α-Al2O3 (R-3c), N on O's site, charge 0, spin 1/2, about C2 symmetry, nucleus: N with 4 Al at 1.89 to 2.02 Å, part of the defect and with the most spin by HSE06 => l = 1 component of the spin population in the atom's PAW sphere 0.525 electrons
monoclinic InGaZnO4 (indium gallium zinc oxide) (P2/m), Li_Zn–N_O complex, Ga and Zn ordered in rows, charge -1, spin 1/2, on the O site with 2 Ga and 2 Zn at a mean 2.03 Å, about Cs symmetry, nucleus: O with 1 Ga at 2.00 Å and 3 In at 2.19 to 2.21 Å, 2.79 Å from the atom with the most spin, mean of 2 alike by HSE06 => l = 1 component of the spin population in the atom's PAW sphere 0.019 electrons
orthorhombic Si2N2O (Cmc21), Al_Si–H_i complex, charge +1, spin 1/2, about C1 symmetry, nucleus: N with 2 Si at 1.77 Å and 1 Al at 1.88 Å, with the most spin by HSE06 => l = 1 component of the spin population in the atom's PAW sphere 0.486 electrons
beta-Si3N4, point defect Si_N, charge 0, spin 1/2, on the N site with 3 Si at a mean 1.73 Å, about C3h symmetry, nucleus: N with 3 Si at 1.71 to 1.74 Å, 3.04 Å from the atom with the most spin, mean of 6 alike by HSE06 (remark: this charge is never the stable one) => l = 1 component of the spin population in the atom's PAW sphere 0.008 electrons
bixbyite In2O3 (Ia-3), Ca on In's site, charge +1, spin 1, on the In site with 6 O at a mean 2.18 Å, about Ci symmetry, nucleus: O with 4 In at 2.14 to 2.32 Å, 2.68 Å from the atom with the most spin, mean of 2 alike by HSE06 (remark: a lower, rearranged state exists) => l = 1 component of the spin population in the atom's PAW sphere 0.111 electrons
monoclinic HfO2 (P21/c), point defect Fe_Hf, charge +1, spin 5/2, about C1 symmetry, nucleus: O with 1 Fe at 2.05 Å and 3 Hf at 2.10 to 2.22 Å, 2.05 Å from the atom with the most spin by HSE06 => l = 1 component of the spin population in the atom's PAW sphere 0.098 electrons
rutile (TiO2), point defect v_Ti, charge -3, spin 1/2, about C1 symmetry, nucleus: Ti with 6 O at 1.87 to 2.03 Å, 1.99 Å from the atom with the most spin by HSE06 (remark: this charge is never the stable one) => l = 1 component of the spin population in the atom's PAW sphere -0.003 electrons, d contribution to the site's PAW-sphere spin magnetisation -0.031 electrons
alpha-quartz SiO2, As_Si–P_Si complex, charge -1, spin 1/2, about C1 symmetry, nucleus: O with 1 Si at 1.57 Å and 1 As at 1.93 Å, 1.93 Å from the atom with the most spin by HSE06 (remark: this charge is never the stable one) => l = 1 component of the spin population in the atom's PAW sphere 0.039 electrons